{"compound": "Pu2Ni2Sn", "space_group": "P4/mbm", "method": "r2SCAN", "remark": "not the ground state", "average DOS within approximately ±0.4 eV of the Fermi level [states/eV per atom]": 1.251, "near-EF spin polarization [%]": 62.03, "maximum atom-resolved spin moment [Bohr magnetons]": 4.737}
{"compound": "TiMn4Sn", "space_group": "F-43m", "system": "neutral titanium vacancy (V_Ti), 24-atom simulation cell", "method": "v2-sregTM", "average DOS within approximately ±0.4 eV of the Fermi level [states/eV per atom]": 1.172, "near-EF spin polarization [%]": 33.40, "net spin magnetization integrated over the cell [Bohr magnetons]": 14.44, "maximum atom-resolved spin moment [Bohr magnetons]": 1.023}
{"compound": "Y6ZnTe3S2", "space_group": "C2/m", "system": "neutral Te interstitial, 36-atom cell", "method": "HSE06", "remark": "doubtful: a label or description may not fit the structure that was computed", "average DOS within approximately ±0.4 eV of the Fermi level [states/eV per atom]": 0.367}
{"compound": "Mn2RhGa", "space_group": "F-43m", "system": "neutral gallium-on-manganese antisite defect (Ga_Mn) (next to 4 Mn and 4 Rh), 32-atom simulation cell", "method": "N12", "remark": "not the ground state", "average DOS within approximately ±0.4 eV of the Fermi level [states/eV per atom]": 1.251, "near-EF spin polarization [%]": -12.78, "net spin magnetization integrated over the cell [Bohr magnetons]": 44.62, "maximum atom-resolved spin moment [Bohr magnetons]": 2.887}